DFT results

compound, space group, case, method, remark, result
Na2TaNbO6, "R3, no. 146", -, DFT (PBE), -, lowest optical phonon at the zone centre (negative if imaginary) 79.34 cm⁻¹; mean electronic relative permittivity 5.192
Fe12Pt3Pd, "I4/mmm, no. 139", uniaxial [001] strain of +2%, MACE-MPA-0 (machine-learned potential), -, "energy relative to the unstrained cell 0.925 meV/atom; uniaxial stress, positive in tension 1.319 GPa"
W3MoSe4Te4, "Pmm2, no. 25", "(010)-plane biaxial strain: +3%, cell clamped out of plane", PBE0@PBE, -, calculated band gap 1.65 eV
GeTe (germanium monotelluride), -, "2D form, isotropic in-plane strain of +3%", HSE06@PBE, -, ionization energy 4.54 eV
Ir3Al, "P-3m1, no. 164", -, r2SCAN meta-GGA, -, density of states within about 0.4 eV of the Fermi level 0.677 states/eV per atom
Ga6PAs5, P3m1, -, DFT (PBEsol), -, hole mass (harmonic mean over directions) 0.092 m_e
Sn2ZnS3, "P-3m1, no. 164", -, PET-OMAD-S (machine-learned potential), -, lowest optical phonon at the zone centre (negative if imaginary) -39.39 cm⁻¹
CaMnAsBr, "Pmm2, no. 25", -, HSE06 hybrid DFT, not the ground state, calculated band gap 0.00 eV
GaAl4As5, Imm2, +1% uniaxial strain along [001], PET-MAD-S 1.6+D3(BJ) (machine-learned potential), -, volume 22.6 Å³ per atom
Lu2YAl3O9, "Cmmm, no. 65", -, SevenNet-l3i5 (machine-learned potential), -, formation energy -3.16 eV per atom
RbNaHI, "P4mm, no. 99", uniaxial [001] strain of +1%, DFT (PBE), without LO-TO splitting, highest zone-center phonon 742 cm⁻¹
Nb4TiN5, "I4/mmm, no. 139", -, DFT (PBE), -, formation energy -1.13 eV per atom
Ti2CSi, "Pmmn, no. 59", -, r2SCAN meta-GGA, -, density of states within about 0.2 eV of the Fermi level 0.343 states/eV per atom
Hf2RuNiSi2, "R-3m, no. 166", at 6 GPa, r2SCAN meta-GGA, -, density of states within about 0.2 eV of the Fermi level 0.223 states/eV per atom
InGa3P4, "Cm, no. 8", ε_biax = +1.2% in the (100) plane, DFT (PBEsol), -, volume 21.7 Å³ per atom
Co2PtPd, "P4mm, no. 99", "(110)-plane biaxial strain: -3.6%, cell clamped out of plane", DFT (PBE), -, "density of states within about 0.4 eV of the Fermi level 1.160 states/eV per atom; spin polarisation near the Fermi level -62.65 %; largest spin moment on one atom 1.888 μB; mean in-plane stress, positive in tension -19.46 GPa"